With PET-MAD-S 1.6 (machine-learned potential), we obtain for trigonal Zn$_4$Ta$_2$O$_9$ (No. 165) ((0001) biaxial strain, ε = -1%) a strain energy of 2.442 meV per atom and a mean in-plane stress (negative in compression) of -3.628 GPa.

With DFT-PBE, we obtain for trigonal Al$_2$NP (No. 156) ([1$\bar{1}$00] axis strained uniaxially by -2.4%) a strain energy of 4.075 meV per atom and a stress along the uniaxial loading direction (positive for tension) of -3.397 GPa.